First-principles data

Crystal, Symmetry, System, Functional, Remark, Nitrogen-14 hyperfine interaction tensor eigenvalue closest to zero [MHz], ¹⁴N HFC principal value A_ii (second largest in magnitude) [MHz], A(¹⁴N) principal value (largest in magnitude) [MHz], Core spin-polarisation contribution to the ¹⁴N Fermi contact term [MHz]
h-BN, P63/mmc, "N on B's site, at the measured lattice, charge -1, spin 1/2, about Cs symmetry, nucleus: N with 2 B at 1.38 Å, 2.19 Å from the atom with the most spin", HSE06, "a lower, rearranged state exists", 40.7, 41.2, 68.4, -8.14